DFT results

HfZrO4 (Cmmm), B on O's site, on the 4j site with 2 Hf + 1 Zr neighbours at a mean 2.10 Å / r²SCAN with HSE06 band edges (remark: such peaks were too low in GaN) / emission peak energy for radiative hole capture in charge state +3 1.47 eV